An Er-for-Hf substitution in monoclinic HfO2 (P21/c, No. 14) (charge state -1, free-carrier scattering neglected, defect concentration 1 × 10²⁰ cm⁻³, directionally averaged) was studied in PBEsol (partly with r²SCAN force constants) + T-matrix and Boltzmann transport (remark: the same calculation in r2SCAN missed its lab check on dopants that give free carriers; the defect's scattering is probably a little low; the host's anharmonic force constants fit less well than usual), where its κ_ph at T = 200 K equals 20.9 W/(m·K), its κ_ph at T = 400 K equals 9.31 W/(m·K) and its κ_ph at T = 600 K equals 6.22 W/(m·K).
solid Cr(C10H14O)(CO)3 (C10H14O has SMILES CCOCCc1ccccc1) (P21/c phase, molecular solid, 4 formula units in each primitive cell) was studied in r²SCAN+rVV10//rev-vdW-DF2 (remark: the same calculation in rev-vdW-DF2 missed its lab check on differences between like compounds), where its sublimation energy at 0 K without ZPE equals 135.4 kJ mol⁻¹ and its molar enthalpy of sublimation at T = 298 K equals 129.8 kJ mol⁻¹.
A Ga atom (neighbours O at 1.87, 1.87 and 1.93 Å; H at 1.55 Å; nearest metal Zn at 2.80 Å; 1.55 Å from the defect) at an O vacancy holding two H (charge 0; as two H on metals; the missing O was bonded to 2 Ga and 1 Zn; nearest metals Ga at 1.7 Å, Ga at 1.9 Å, Zn at 2.0 Å, Zn at 3.0 Å and Ga at 3.1 Å) in amorphous Ga-Zn oxide (Ga:Zn = 2:1) was studied in LAK ΔSCF on r²SCAN geometries (remark: not checked against measurements; a learned potential made the glass), where its E_B(Ga 2p) − ⟨E_B(Ga 2p, defect-free film)⟩ equals -0.23 eV.
Within DD-PBE0 on HSE06 geometries, Mg on Hf's site next to Si on Hf's site in HfZrO4 (Pc) (polar orthorhombic phase, Hf and Zr in alternate (001) planes, charge -1, spin 1/2, about C1 symmetry, nucleus: Si with 4 O at 1.60 to 1.69 Å and 1 Zr at 2.94 Å, part of the defect, 3.24 Å from the atom with the most spin) (remark: this charge is never the stable one; the isotropic part lacks core polarization) is found to have an isotropic HFCC of ²⁹Si of 1.96 MHz and a silicon-29 dipolar hyperfine coupling constant (A∥ − A_iso)/2 of -0.39 MHz.
The reaction AlCl3(g) → AlCl2* + Cl* (dissociative adsorption) at two bonded surface atoms (bare Si and bare Si) on H-terminated Si(110) except at the reaction site (surface cell area 1.25 nm²) was studied in HSE06-D3(BJ)//r²SCAN+rVV10 with a ωB97M-V cluster correction (remark: r2SCAN+rVV10 missed its lab check on barriers; a higher saddle may lie on the way; the saddle covers only a later part of the step; the saddle covers only part of the step), where its reverse barrier equals 0.01 eV.
Within r²SCAN+rVV10, one Nb atom on free-standing monolayer GaSe with one Se vacancy in the upper face (at its deepest site) is found to have a height above the mid-plane of the sheet of 0.13 angstrom, an atoms-in-molecules (AIM) charge on Nb of 0.77 e, a local magnetic moment on the Nb atom from Hirshfeld partitioning of 0.62 μ_B, a total magnetisation of 1 μ_B, a d_min(Nb–Ga) of 2.52 angstrom and a d_min(Nb–Se) of 2.80 angstrom.
Within harmonic transition-state theory on optB88-vdW//rev-vdW-DF2, the reaction AlH2F* → AlHF* + H* on Al-terminated NiAl(100) (remark: the same calculation in rev-vdW-DF2 missed its lab check on barriers) is found to have a log₁₀ of the forward rate constant k_f (s⁻¹) at 200 °C of 9.5, a log₁₀ of the forward rate constant k_f (s⁻¹) at 300 °C of 10.2, a log₁₀ of the forward rate constant k_f (s⁻¹) at 400 °C of 10.7, a log10 of the reverse rate constant in s⁻¹ at 300 °C, per site at unit coverages of 8.4 and a base-10 logarithm of the reactive sticking coefficient at 300 °C of 0.0.
Within ωB97M-V//r²SCAN+rVV10, the reaction O-H* + SnCl4 → O-SnCl3* + HCl (first ligand exchange) on hydroxylated β-Ga2O3(010) surface (5.8 terminal OH nm⁻², 5.8 bridging OH nm⁻²) (surface cell area 1.37 nm²) (remark: r2SCAN+rVV10 missed its lab check on barriers; the path ends above the lowest product, and the step's own rise may be far lower) is found to have an effective energy barrier including the desorption step (largest climb from any state to any later state) of 1.38 eV.